Relaxed structures from a DFT study of W on Si's site at the 90° Shockley partial in Si (Fd-3m)

They can include metastable forms and reference structures, such as a clean host or a free molecule. Learned potentials proposed many of the starting structures, and made any amorphous part.

The defect in the dipole's cell (Si575W, charge -2), relaxed in r2SCAN:
576
Lattice="18.8433 -18.9121 -0.0004 21.0148 18.9121 -0.0003 0 0 15.3992" pbc="T T T"
Si 16.458 -12.986 0.033
Si 23.085 -12.987 0.046
Si 18.672 -12.2 0.033
Si 25.258 -12.147 0.044
Si 11.932 -9.846 0.019
Si 25.233 -9.809 0.004
Si 7.471 -6.656 0.04
Si 29.604 -5.869 0.016
Si 9.703 -5.787 0.039
Si 30.733 3.381 0.028
Si 30.725 5.797 0.019
Si 32.953 6.668 0.029
Si 28.493 9.857 0.02
Si 15.16 12.171 0.034
Si 21.749 12.208 0.03
Si 17.337 12.998 0.03
Si 23.965 12.997 0.039
Si 21.004 -16.15 0.089
Si 16.554 -15.347 0.066
Si 29.57 -3.503 0.12
Si 9.693 -3.371 0.063
Si 31.814 -2.935 0.087
Si 5.062 -2.749 0.098
Si 37.965 -0.39 0.135
Si 35.359 2.764 0.071
Si 8.646 2.898 0.13
Si 4.338 3.57 0.096
Si 17.239 15.349 0.075
Si 23.865 15.357 0.078
Si 19.415 16.16 0.076
Si 4.732 -0.392 0.248
Si 2.474 0.403 0.172
Si 35.724 0.409 0.168
Si 31.682 -0.621 0.262
Si 9.086 0.619 0.53
Si 29.565 -0.308 1.12
Si 11.358 0.629 1.427
Si 15.755 -0.396 1.7
Si 13.152 -3.472 1.825
Si 19.921 -3.541 1.847
Si 15.454 -2.741 1.827
Si 22.52 -0.397 1.812
Si 18.022 0.391 1.768
Si 24.833 0.374 1.829
Si 18.298 2.741 1.825
Si 25.025 2.727 1.848
Si 11.776 2.91 1.79
Si 20.538 3.54 1.84
Si 13.99 3.6 1.811
Si 15.296 -9.837 1.921
Si 21.949 -9.843 1.925
Si 28.518 -9.789 1.883
Si 17.526 -9.054 1.917
Si 10.814 -9.023 1.946
Si 24.144 -9.028 1.923
Si 17.565 -6.69 1.881
Si 24.174 -6.683 1.893
Si 30.712 -6.744 1.892
Si 13.085 -5.852 1.876
Si 19.798 -5.9 1.881
Si 26.377 -5.891 1.883
Si 26.471 -3.556 1.87
Si 22.162 -2.739 1.857
Si 27.328 3.417 1.882
Si 27.364 5.815 1.884
Si 14.051 5.94 1.853
Si 20.64 5.901 1.872
Si 29.605 6.63 1.939
Si 16.259 6.705 1.872
Si 22.876 6.688 1.881
Si 9.685 6.806 1.871
Si 16.277 9.049 1.91
Si 29.61 9.031 1.94
Si 22.901 9.054 1.914
Si 11.893 9.844 1.881
Si 25.132 9.841 1.923
Si 18.475 9.852 1.915
Si 17.686 -16.144 2.003
Si 19.885 -15.352 2.006
Si 13.093 -13.017 1.959
Si 19.784 -12.995 1.965
Si 15.316 -12.209 1.951
Si 21.982 -12.198 1.964
Si 10.827 -6.62 1.951
Si 32.906 -5.973 1.964
Si 6.315 -5.888 1.971
Si 32.847 -3.648 2.038
Si 6.241 -3.515 2.01
Si 34.984 -2.767 2.006
Si 8.463 -2.649 2.024
Si 31.942 2.652 1.983
Si 5.436 2.769 2.032
Si 34.161 3.52 1.979
Si 7.566 3.662 2.042
Si 7.508 5.995 1.975
Si 18.433 12.207 1.953
Si 25.104 12.213 1.957
Si 20.632 13.002 1.959
Si 20.526 15.359 1.999
Si 22.724 16.151 2.009
Si 28.555 -2.503 2.102
Si 1.401 -0.4 2.09
Si 34.689 -0.411 2.116
Si 39.005 0.407 2.077
Si 32.441 0.325 2.241
Si 5.801 0.421 2.199
Si 8.082 -0.311 2.388
W 28.495 0.004 3.193
Si 12.379 -0.303 3.421
Si 14.675 0.407 3.597
Si 12.027 -2.645 3.741
Si 26.041 -0.461 3.724
Si 19.105 -0.403 3.695
Si 21.367 0.394 3.704
Si 15.002 2.752 3.726
Si 10.774 3.761 3.74
Si 18.633 -9.85 3.847
Si 20.846 -9.058 3.845
Si 14.172 -9.041 3.841
Si 27.417 -9.046 3.812
Si 14.203 -6.662 3.805
Si 20.881 -6.703 3.811
Si 27.417 -6.728 3.804
Si 29.625 -6.028 3.82
Si 16.456 -5.899 3.799
Si 23.09 -5.902 3.812
Si 29.615 -3.727 3.805
Si 23.207 -3.555 3.788
Si 16.56 -3.536 3.757
Si 18.822 -2.752 3.762
Si 25.406 -2.75 3.775
Si 28.461 2.421 3.763
Si 21.632 2.748 3.758
Si 17.226 3.537 3.751
Si 23.898 3.528 3.764
Si 17.327 5.894 3.79
Si 23.986 5.893 3.798
Si 10.779 6.066 3.783
Si 19.544 6.694 3.799
Si 26.243 6.659 3.801
Si 12.995 6.751 3.781
Si 26.259 9.043 3.839
Si 12.993 9.073 3.803
Si 19.57 9.054 3.835
Si 15.193 9.839 3.84
Si 21.786 9.845 3.841
Si 21.002 -16.155 3.939
Si 16.536 -15.357 3.918
Si 16.448 -12.996 3.883
Si 23.08 -12.995 3.895
Si 18.663 -12.209 3.883
Si 25.252 -12.16 3.894
Si 11.938 -9.84 3.867
Si 25.223 -9.826 3.851
Si 7.474 -6.659 3.89
Si 9.704 -5.788 3.888
Si 9.696 -3.371 3.912
Si 31.716 -2.802 3.913
Si 5.062 -2.75 3.947
Si 30.954 -0.53 3.916
Si 35.338 2.751 3.919
Si 30.693 3.407 3.863
Si 4.335 3.565 3.947
Si 30.738 5.807 3.864
Si 32.952 6.679 3.875
Si 28.495 9.854 3.867
Si 15.153 12.173 3.883
Si 21.749 12.207 3.878
Si 17.33 13 3.883
Si 23.965 12.996 3.886
Si 17.23 15.352 3.926
Si 23.865 15.356 3.927
Si 19.407 16.159 3.931
Si 37.933 -0.394 4.013
Si 2.473 0.399 4.024
Si 8.648 2.897 3.979
Si 4.732 -0.394 4.099
Si 35.672 0.394 4.055
Si 9.093 0.619 4.379
Si 11.364 0.629 5.276
Si 28.542 -0.694 5.422
Si 15.753 -0.393 5.548
Si 24.703 0.361 5.525
Si 22.435 -0.401 5.623
Si 18.019 0.391 5.611
Si 11.778 2.912 5.639
Si 27.306 3.452 5.604
Si 28.517 -9.8 5.732
Si 30.723 -6.794 5.737
Si 17.555 -6.698 5.73
Si 24.156 -6.708 5.742
Si 13.085 -5.853 5.725
Si 19.787 -5.909 5.729
Si 26.362 -5.943 5.735
Si 26.431 -3.614 5.697
Si 13.152 -3.472 5.674
Si 19.898 -3.549 5.696
Si 15.453 -2.739 5.675
Si 22.13 -2.746 5.692
Si 18.294 2.741 5.672
Si 25.006 2.714 5.672
Si 20.534 3.541 5.681
Si 13.992 3.6 5.659
Si 27.35 5.837 5.718
Si 14.052 5.939 5.701
Si 20.637 5.902 5.718
Si 16.26 6.702 5.72
Si 22.873 6.691 5.722
Si 9.685 6.797 5.722
Si 11.901 9.807 5.736
Si 17.683 -16.148 5.849
Si 13.074 -13.032 5.804
Si 19.78 -13 5.814
Si 15.302 -12.222 5.801
Si 21.978 -12.206 5.814
Si 21.941 -9.853 5.775
Si 15.287 -9.848 5.77
Si 17.518 -9.063 5.766
Si 10.813 -9.025 5.793
Si 24.137 -9.048 5.774
Si 10.827 -6.621 5.801
Si 32.886 -5.952 5.797
Si 6.316 -5.888 5.819
Si 32.803 -3.611 5.819
Si 28.678 -2.981 5.792
Si 34.946 -2.759 5.842
Si 31.904 2.649 5.798
Si 34.139 3.501 5.829
Si 7.507 5.989 5.824
Si 29.599 6.627 5.777
Si 16.276 9.047 5.757
Si 29.61 9.028 5.792
Si 22.899 9.056 5.761
Si 25.132 9.841 5.766
Si 18.474 9.851 5.764
Si 18.432 12.206 5.8
Si 25.104 12.213 5.804
Si 20.631 12.999 5.807
Si 20.525 15.355 5.846
Si 19.882 -15.356 5.855
Si 6.243 -3.516 5.859
Si 8.465 -2.649 5.873
Si 1.402 -0.403 5.943
Si 34.438 -0.432 5.908
Si 32.05 0.258 5.918
Si 39.006 0.404 5.927
Si 5.437 2.766 5.881
Si 7.566 3.658 5.892
Si 22.723 16.149 5.858
Si 5.806 0.419 6.047
Si 8.087 -0.311 6.236
Si 12.381 -0.302 7.273
Si 27.833 0.33 7.403
Si 14.676 0.409 7.449
Si 19.09 -0.401 7.548
Si 25.601 -0.408 7.528
Si 21.346 0.4 7.548
Si 16.45 -5.904 7.649
Si 16.552 -3.54 7.609
Si 23.187 -3.547 7.624
Si 18.813 -2.754 7.614
Si 25.404 -2.763 7.608
Si 12.027 -2.644 7.591
Si 28.346 2.66 7.578
Si 15 2.756 7.579
Si 21.619 2.752 7.605
Si 17.226 3.535 7.6
Si 23.884 3.531 7.59
Si 10.775 3.758 7.592
Si 17.326 5.892 7.639
Si 23.979 5.897 7.642
Si 10.78 6.063 7.635
Si 13 6.74 7.637
Si 19.542 6.693 7.647
Si 26.233 6.671 7.639
Si 16.443 -13 7.73
Si 23.08 -12.998 7.745
Si 18.66 -12.212 7.732
Si 25.252 -12.167 7.745
Si 11.924 -9.856 7.717
Si 18.631 -9.851 7.696
Si 25.221 -9.836 7.703
Si 14.163 -9.053 7.691
Si 20.845 -9.059 7.695
Si 27.418 -9.065 7.666
Si 27.418 -6.75 7.659
Si 7.473 -6.657 7.739
Si 14.196 -6.67 7.656
Si 20.875 -6.701 7.66
Si 29.647 -6.113 7.682
Si 23.087 -5.901 7.66
Si 9.704 -5.787 7.738
Si 29.661 -3.825 7.706
Si 30.699 3.359 7.715
Si 30.704 5.781 7.716
Si 32.936 6.654 7.726
Si 12.998 9.058 7.663
Si 19.569 9.053 7.683
Si 26.253 9.052 7.688
Si 15.191 9.844 7.683
Si 21.785 9.845 7.69
Si 28.493 9.856 7.715
Si 15.148 12.182 7.712
Si 21.749 12.206 7.726
Si 17.325 13.004 7.726
Si 23.965 12.995 7.733
Si 21.003 -16.156 7.786
Si 16.533 -15.362 7.762
Si 9.696 -3.371 7.762
Si 31.762 -2.889 7.797
Si 5.064 -2.751 7.796
Si 37.869 -0.401 7.816
Si 35.569 0.376 7.822
Si 35.33 2.746 7.755
Si 8.649 2.896 7.83
Si 4.336 3.563 7.796
Si 17.217 15.358 7.76
Si 23.867 15.355 7.774
Si 19.397 16.159 7.769
Si 4.74 -0.395 7.946
Si 2.484 0.399 7.867
Si 31.241 -0.608 8.064
Si 9.094 0.617 8.23
Si 29.026 -0.64 9.108
Si 11.365 0.629 9.128
Si 15.751 -0.395 9.402
Si 26.421 -3.597 9.539
Si 13.15 -3.473 9.525
Si 19.897 -3.545 9.547
Si 15.451 -2.741 9.527
Si 22.131 -2.742 9.547
Si 22.368 -0.388 9.502
Si 18.016 0.391 9.47
Si 24.603 0.411 9.473
Si 18.292 2.741 9.524
Si 24.96 2.753 9.533
Si 11.778 2.911 9.492
Si 20.53 3.542 9.534
Si 27.262 3.497 9.518
Si 13.993 3.602 9.517
Si 15.29 -9.842 9.62
Si 21.943 -9.85 9.625
Si 28.52 -9.803 9.589
Si 17.521 -9.058 9.616
Si 10.811 -9.027 9.644
Si 24.139 -9.044 9.622
Si 30.74 -6.812 9.614
Si 17.556 -6.695 9.581
Si 24.159 -6.701 9.588
Si 13.083 -5.854 9.576
Si 19.788 -5.905 9.581
Si 26.365 -5.934 9.576
Si 28.634 -2.911 9.557
Si 14.05 5.944 9.564
Si 20.635 5.903 9.569
Si 27.328 5.873 9.573
Si 29.591 6.627 9.633
Si 16.261 6.702 9.569
Si 22.87 6.692 9.572
Si 9.686 6.794 9.575
Si 16.276 9.046 9.601
Si 29.606 9.032 9.642
Si 22.898 9.057 9.61
Si 11.908 9.792 9.601
Si 25.128 9.849 9.616
Si 18.474 9.85 9.612
Si 18.43 12.206 9.645
Si 17.684 -16.147 9.691
Si 19.883 -15.355 9.701
Si 13.083 -13.022 9.654
Si 19.781 -12.999 9.662
Si 15.311 -12.214 9.65
Si 21.979 -12.204 9.663
Si 10.825 -6.621 9.651
Si 32.911 -5.982 9.656
Si 6.316 -5.887 9.669
Si 32.852 -3.649 9.706
Si 6.243 -3.515 9.709
Si 34.981 -2.762 9.706
Si 8.465 -2.649 9.723
Si 38.989 0.401 9.728
Si 31.94 2.657 9.668
Si 5.437 2.766 9.731
Si 34.166 3.516 9.675
Si 7.567 3.657 9.743
Si 7.507 5.988 9.677
Si 25.102 12.219 9.654
Si 20.63 12.999 9.653
Si 20.523 15.356 9.687
Si 22.722 16.147 9.701
Si 1.391 -0.405 9.765
Si 34.584 -0.415 9.819
Si 32.289 0.305 9.933
Si 5.807 0.419 9.897
Si 8.087 -0.311 10.088
Si 12.382 -0.303 11.126
Si 28.044 0.323 11.087
Si 25.753 -0.395 11.326
Si 14.679 0.405 11.305
Si 12.027 -2.645 11.442
Si 19.078 -0.4 11.415
Si 21.327 0.406 11.437
Si 28.392 2.665 11.423
Si 15.003 2.75 11.431
Si 10.775 3.759 11.444
Si 18.639 -9.841 11.546
Si 14.167 -9.048 11.541
Si 20.853 -9.049 11.545
Si 27.421 -9.046 11.514
Si 14.197 -6.667 11.506
Si 20.886 -6.69 11.51
Si 27.422 -6.726 11.508
Si 29.639 -6.041 11.516
Si 16.452 -5.902 11.501
Si 23.101 -5.886 11.509
Si 29.64 -3.736 11.515
Si 16.554 -3.539 11.461
Si 23.207 -3.53 11.475
Si 18.816 -2.753 11.47
Si 25.431 -2.74 11.457
Si 21.609 2.758 11.464
Si 17.228 3.536 11.454
Si 23.871 3.547 11.468
Si 17.328 5.894 11.491
Si 23.969 5.91 11.501
Si 10.78 6.064 11.489
Si 19.545 6.692 11.501
Si 26.22 6.691 11.501
Si 12.995 6.754 11.502
Si 12.991 9.079 11.542
Si 19.57 9.052 11.534
Si 26.249 9.066 11.539
Si 15.198 9.828 11.535
Si 21.787 9.844 11.542
Si 21.001 -16.154 11.634
Si 16.553 -15.348 11.612
Si 16.456 -12.988 11.58
Si 23.081 -12.994 11.595
Si 18.67 -12.202 11.581
Si 25.254 -12.159 11.594
Si 11.928 -9.849 11.568
Si 25.225 -9.825 11.552
Si 7.472 -6.655 11.59
Si 9.704 -5.787 11.589
Si 9.695 -3.371 11.613
Si 31.781 -2.895 11.648
Si 5.061 -2.75 11.644
Si 35.357 2.763 11.61
Si 30.727 3.385 11.568
Si 4.335 3.565 11.644
Si 30.715 5.8 11.568
Si 32.947 6.664 11.577
Si 28.492 9.859 11.568
Si 15.165 12.157 11.571
Si 21.748 12.206 11.575
Si 17.338 12.996 11.58
Si 23.964 12.995 11.585
Si 17.242 15.348 11.62
Si 23.864 15.356 11.623
Si 19.418 16.157 11.623
Si 37.963 -0.394 11.673
Si 2.467 0.399 11.704
Si 35.721 0.408 11.687
Si 8.648 2.897 11.681
Si 4.728 -0.394 11.789
Si 31.334 -0.607 11.955
Si 9.091 0.618 12.081
Si 29.081 -0.591 12.92
Si 11.361 0.628 12.978
Si 15.754 -0.396 13.26
Si 22.449 -0.386 13.34
Si 18.02 0.392 13.338
Si 24.724 0.397 13.305
Si 11.778 2.909 13.341
Si 28.518 -9.787 13.439
Si 17.564 -6.688 13.431
Si 24.173 -6.683 13.44
Si 13.085 -5.853 13.427
Si 19.798 -5.898 13.431
Si 26.378 -5.903 13.428
Si 26.454 -3.561 13.394
Si 13.152 -3.472 13.376
Si 19.913 -3.539 13.397
Si 28.67 -2.849 13.427
Si 15.454 -2.741 13.38
Si 22.152 -2.734 13.401
Si 18.294 2.742 13.38
Si 24.986 2.749 13.382
Si 20.533 3.541 13.399
Si 27.277 3.505 13.359
Si 13.993 3.596 13.364
Si 14.054 5.935 13.411
Si 20.637 5.902 13.426
Si 27.335 5.878 13.413
Si 16.262 6.702 13.422
Si 22.872 6.691 13.438
Si 9.687 6.807 13.424
Si 17.693 -16.141 13.546
Si 13.098 -13.006 13.507
Si 19.787 -12.992 13.513
Si 15.323 -12.203 13.5
Si 21.985 -12.195 13.513
Si 15.297 -9.833 13.471
Si 21.951 -9.84 13.475
Si 17.529 -9.051 13.467
Si 10.813 -9.024 13.495
Si 24.147 -9.029 13.472
Si 30.698 -6.703 13.496
Si 10.827 -6.619 13.502
Si 32.916 -6 13.5
Si 6.313 -5.886 13.52
Si 32.866 -3.682 13.548
Si 31.97 2.688 13.522
Si 34.191 3.537 13.529
Si 7.508 5.996 13.526
Si 29.598 6.632 13.487
Si 16.28 9.046 13.46
Si 29.609 9.035 13.492
Si 22.898 9.057 13.466
Si 18.478 9.849 13.464
Si 25.13 9.842 13.477
Si 11.884 9.872 13.463
Si 18.438 12.203 13.5
Si 25.102 12.215 13.508
Si 20.636 12.999 13.507
Si 20.531 15.356 13.545
Si 19.89 -15.349 13.552
Si 6.239 -3.514 13.558
Si 34.989 -2.767 13.551
Si 8.462 -2.649 13.573
Si 1.413 -0.4 13.629
Si 34.706 -0.404 13.632
Si 39.025 0.411 13.604
Si 5.435 2.769 13.581
Si 7.565 3.663 13.592
Si 22.728 16.15 13.556
Si 5.795 0.42 13.744
Si 32.472 0.362 13.706
Si 8.079 -0.311 13.935
Si 28.089 0.379 14.887
Si 12.376 -0.304 14.974
Si 25.82 -0.398 15.215
Si 14.67 0.405 15.154
Si 16.563 -3.536 15.31
Si 23.228 -3.521 15.33
Si 18.828 -2.751 15.319
Si 25.455 -2.737 15.327
Si 12.025 -2.646 15.292
Si 19.126 -0.402 15.264
Si 21.402 0.393 15.292
Si 15.002 2.749 15.28
Si 21.635 2.748 15.317
Si 28.395 2.7 15.273
Si 17.225 3.538 15.306
Si 23.901 3.522 15.332
Si 10.773 3.76 15.291
Si 17.327 5.895 15.343
Si 10.779 6.066 15.335
Si 12.995 6.753 15.335
Si 18.642 -9.839 15.397
Si 14.17 -9.045 15.392
Si 20.856 -9.045 15.395
Si 27.429 -9.021 15.363
Si 14.201 -6.664 15.356
Si 20.894 -6.686 15.361
Si 27.432 -6.694 15.364
Si 16.457 -5.899 15.351
Si 23.108 -5.879 15.362
Si 23.986 5.89 15.355
Si 19.544 6.695 15.353
Si 26.242 6.655 15.369
Si 26.258 9.041 15.396
Si 12.992 9.077 15.364
Si 19.571 9.054 15.387
Si 15.196 9.838 15.389
Si 21.787 9.847 15.395
